## Ca$_5$Te$_3$ (calcium telluride) (I4/mmm), compare: mixture
LDA against the same mixture relaxed again results
E(compound) − E(competing-phase mixture) in DFT-LDA: 97 meV per atom